PtNi2Ga (I-4m2), (100) facet, 7.5 Å film by HSE06 → D(E) averaged from about 0.2 eV below to about 0.2 eV above EF 0.586 states/eV per atom
Ir4CoAl5 (P4/mmm), (110) facet, 4.2 Å film by HSE06 → D(E) averaged from about 0.2 eV below to about 0.2 eV above EF 0.394 states/eV per atom, spin polarization around the Fermi energy 6.29 %, maximum spin magnetic moment on a single atom 1.728 μ_B
La2PdGa10, (101) film, about 13 Å thick (on the ordered crystal's own axes), with Ge for the outermost Ga by PBEsol → D(E) averaged from about 0.2 eV below to about 0.2 eV above EF 0.329 states/eV per atom
LaRuIrB2 (I-4m2) by LDA → D(E) averaged from about 0.2 eV below to about 0.2 eV above EF 0.267 states/eV per atom
VCr8 (I4/mmm), (100) facet, 17.0 Å film by r2SCAN (remark: doubtful: a missing or small moment may come from starting with too little spin, or none) → D(E) averaged from about 0.2 eV below to about 0.2 eV above EF 0.773 states/eV per atom
Sc5Ru4Rh (P4/mmm) by r2SCAN → D(E) averaged from about 0.2 eV below to about 0.2 eV above EF 0.677 states/eV per atom
TiTa2W4 (C2/m), (001) surface, 21.3 Å film by optPBE-vdW → D(E) averaged from about 0.2 eV below to about 0.2 eV above EF 0.774 states/eV per atom
TaMnRuGa (F-43m) by LDA → D(E) averaged from about 0.2 eV below to about 0.2 eV above EF 0.946 states/eV per atom, mean Fermi velocity ⟨vF⟩ 2.107 10⁵ m/s, spin polarization around the Fermi energy -61.35 %, maximum spin magnetic moment on a single atom 0.717 μ_B
ordered Zr0.25Ti0.75Te2 (R-3m), 2D sheet, 3 layers by LDA (VWN) (remark: doubtful) → D(E) averaged from about 0.2 eV below to about 0.2 eV above EF 0.388 states/eV per atom
TiPtAu (I4mm), (110) facet, 4.7 Å film by TASK → D(E) averaged from about 0.2 eV below to about 0.2 eV above EF 0.681 states/eV per atom
4H-Ag (P63/mmc), (11-20) surface, 5.7 Å film by r²SCAN+D3(BJ) (remark: doubtful) → D(E) averaged from about 0.2 eV below to about 0.2 eV above EF 0.432 states/eV per atom
ScTiN (Pnma), (100) surface, 10.6 Å film by HSE03 (remark: doubtful: the cells may differ in a second way, such as a distortion that only some of them made, so their differences needn't come from the stated change) → D(E) averaged from about 0.2 eV below to about 0.2 eV above EF 0.497 states/eV per atom
SrMgAl4 (P6/mmm), (10-10) surface, 4.0 Å film by optB88-vdW (remark: doubtful) → D(E) averaged from about 0.2 eV below to about 0.2 eV above EF 0.471 states/eV per atom
Y3Pt2AgIn3 (P-62m) by LDA → D(E) averaged from about 0.2 eV below to about 0.2 eV above EF 0.536 states/eV per atom
Cu2InSn (Pmmn), (100) facet, 8.1 Å film by rMS-RPBEl (remark: doubtful) → D(E) averaged from about 0.2 eV below to about 0.2 eV above EF 0.456 states/eV per atom
Ti3Ta2C4 (C2/m), (001) facet, 6.5 Å film by PBEsol → D(E) averaged from about 0.2 eV below to about 0.2 eV above EF 0.733 states/eV per atom
Y2RhPd (Fm-3m) by r²SCAN+SOC → D(E) averaged from about 0.2 eV below to about 0.2 eV above EF 0.481 states/eV per atom, mean Fermi velocity ⟨vF⟩ 7.002 10⁵ m/s
Sc3CF3 (R-3), sheet, 1 layer by optB88-vdW → D(E) averaged from about 0.2 eV below to about 0.2 eV above EF 0.426 states/eV per atom
CoNi3Cu2 (P4mm), (110) facet, 3.5 Å film by r2SCAN → D(E) averaged from about 0.2 eV below to about 0.2 eV above EF 0.920 states/eV per atom, maximum spin magnetic moment on a single atom 2.080 μ_B
hexagonal iron germanide (P6/mmm), (10-11) facet, 10.6 Å film by PBEsol → D(E) averaged from about 0.2 eV below to about 0.2 eV above EF 0.824 states/eV per atom, spin polarization around the Fermi energy -43.71 %, maximum spin magnetic moment on a single atom 1.614 μ_B
LaGa4Al (Cmcm), (110) facet, 12.9 Å film by SG4 (remark: doubtful) → D(E) averaged from about 0.2 eV below to about 0.2 eV above EF 0.380 states/eV per atom
W5Ir4Ni (P4/mmm), (101) facet, 10.8 Å film by HSE06 → D(E) averaged from about 0.2 eV below to about 0.2 eV above EF 0.526 states/eV per atom
Sc3RhGaAl2Sn2 (Amm2) by PBEsol → D(E) averaged from about 0.2 eV below to about 0.2 eV above EF 0.328 states/eV per atom, isotropic shear modulus μ (Hill approximation) 58.69 GPa, Young's modulus E in the Hill approximation 145.7 GPa, Poisson's ratio (Hill) 0.241, vL (polycrystal) 5.439 km/s, shear sound speed (polycrystalline) 3.176 km/s
BiMnSe3 (P21/m), (010) surface, 12.7 Å film by LDA → D(E) averaged from about 0.2 eV below to about 0.2 eV above EF 0.421 states/eV per atom, spin polarization around the Fermi energy 0.10 %, maximum spin magnetic moment on a single atom 3.458 μ_B